A surface Hf atom (bonded to 4 O and 2 F, and to Cl of the adsorbate; 3.3 Å below the adsorbate-free surface's top heavy atom) beside reacted SiCl4 (split into Cl3Si (on O) and Cl (on Hf)) on amorphous HfO2 with 6.7 F per nm² (coverage 0.84 per nm²) was studied in r2SCAN on r2SCAN+rVV10 geometries (remark: one small patch, and a learned potential made the glass; the surface is metastable, as it has a lower form; other products may be lower), where its ground-state q_Bader(Hf) equals 2.67 e and its Hf Bader charge (core-hole state, incl. hole charge) equals 2.81 e.